DFT results

Cd2WNbN4 (P-6m2) | r2SCAN meta-GGA | V/N: 11.7 Å³ per atom
Fe5Co6Ga (Cmmm), +1.5% shear strain between [001] and [010] | HSEsol | net magnetization: 2.08 μB per atom
SrPr2Sc2O7 (I4/mmm) | DFT (PBEsol) | E_form: -3.38 eV/atom
Mn5Ni (Amm2), +3% uniaxial strain along [010] | SevenNet-0 (machine-learned potential) | ΔE vs. the undeformed cell: 4.407 meV/atom | axial stress under uniaxial loading (tensile positive): 3.865 GPa